In experiments on In0.5Ga1.5O3 (alloy), the band gap is 4.55 eV (film). We ran DFT-LDA on ordered In₀.₅Ga₁.₅O₃ in Cm, #8 and found that its theoretical largest eigenvalue gap in the neighborhood of the Fermi level is 1.579 eV and its theoretical E_LUMO − E_HOMO is 1.579 eV. We ran DFT (PBE) on In replacing Cd (site 1 of 2) in Cd₂ZnS₃ in P3m1, #156 (1 out of 8) and found that its theoretical largest eigenvalue gap in the neighborhood of the Fermi level is 0.970 eV and its theoretical E_LUMO − E_HOMO is 0.000 eV.